Computed values

When the gas-phase reaction Hf(nPr)(NMe2)3 → HfH(NMe2)3 + propene is calculated with r²SCAN-D4//PBE0-D3(BJ) (remark: not checked against measurements), the activation enthalpy at 298 K (one step) is 127.4 kJ/mol.
When the dissociation of adsorbed CH₃CH(CH₃)CH₃ into adsorbed CH₃C(CH₃)CH₃ and H on the N/Ti-terminated TiN(100) surface is calculated with RPBE//rev-vdW-DF2 (remark: not checked against measurements), the reaction energy (each species adsorbed separately) is 1.42 eV.
When the initial uptake of methoxo(methyl)bis(methylcyclopentadienyl)hafnium with no inhibitor on bare Cu(111) against ZrO₂(1̄11) (monoclinic, hydroxylated, 4.5 bridging OH per nm²) (P_prec = 10 Pa) is calculated with transition-state theory on rev-vdW-DF2//r²SCAN+rVV10 (no better than guessing on published processes) (remark: this method missed its lab check on sticking probabilities; first steps on ideal surfaces, not a film's selectivity; the limits are for a further step that takes 1 s or no time; this approach missed its lab check on selectivity; uptake on Cu(111) may be too high), the lower limit of log10 of the uptake rate on Cu(111) over that on ZrO2 (150 °C) is -11.1, the lower limit of log10 of the uptake rate on Cu(111) over that on ZrO2 (250 °C) is -8.9, the lower limit of log10 of the uptake rate on Cu(111) over that on ZrO2 (350 °C) is -7.3, the upper limit of log10 of the uptake rate on Cu(111) over that on ZrO2 (150 °C) is -2.8, the upper limit of log10 of the uptake rate on Cu(111) over that on ZrO2 (250 °C) is -2.2 and the upper limit of log10 of the uptake rate on Cu(111) over that on ZrO2 (350 °C) is -1.7.
We ran PBE0-D3(BJ)//ωB97X-D3(BJ) on gaseous SiHMe(OEt)2 (name: diethoxy(methyl)silane (DEMS)) (remark: not checked against measurements) and found that its vertical ionization energy is 9.72 eV and its adiabatic ionization energy is 9.21 eV.